First-principles data

| crystal | symmetry | case | functional | result |
|---|---|---|---|---|
| VZnGa2 | I-4m2 | (100) surface, 9.1 Å film | MVS | density of states within about 0.2 eV of the Fermi energy 0.562 states/eV per atom; spin polarisation near the Fermi level -10.70 %; maximum atom-resolved spin moment 2.021 μB |
| HfZrSn2S8 | I-4m2 | (100) slab, film 12.5 angstroms in thickness | DFT-r2SCAN | EA 5.43 eV |
| Li2SiS3 | Cmc2_1 | - | DFT-HSE06 | me* 0.55 m₀ |
| In2Sn | C2/m | - | DFT-r2SCAN | volume per atom 26.8 Å^3/atom |
| Ga2Al3 | R-3m | (10-11) slab, film 10.0 angstroms in thickness | MGGAC | workfunction 4.38 eV |
| Sc4FeRh3 | I4/mmm | (100) surface, 4.5 Å film | DFT-r2SCAN | total magnetic moment per atom 0.32 μ_B/atom |
| Mg4Zn3 | R-3 | neutral Zn vacancy, 28-atom cell | DFT-HSE06 | density of states within about 0.4 eV of the Fermi energy 0.271 states/eV per atom |
| Al6PAs5 | C222 | Sb-for-As substitution (site 1 of 3), on 1 of 10 sublattice sites | DFT-r2SCAN | unit-cell parameter a 5.690 angstrom; lattice parameter b 17.02 angstrom; unit cell dimension c 5.689 angstrom; ⟨d⟩ from the doped site to its 4 NNs 2.601 angstrom; change in average atomic volume 2.182 % |
| TiAu2 | I4/mmm | Ta-for-Ti substitution, on 1 of 9 sublattice sites | DFT-PBEsol | density of states within about 0.4 eV of the Fermi energy 0.698 states/eV per atom; spin polarisation near the Fermi level 17.22 %; cell spin magnetic moment 2.43 μB; maximum atom-resolved spin moment 0.329 μB |
| Co2HfSi2 | I4/mmm | La substituting for Hf, 1 in 5 | HISS | density of states within about 0.4 eV of the Fermi energy 0.254 states/eV per atom |
| InSbTe2 | R-3m | Bi-for-Te substitution, dopant: Bi, 7.14% | rev-vdW-DF2 | theoretical energy gap between occupied and unoccupied states 0.000 eV |
| RuIrCu | - | (101)-oriented slab, thickness of about 10 Å, with substitution of the outermost Cu by Ag | vdW-DF-C09 | theoretical energy gap 0.00 eV |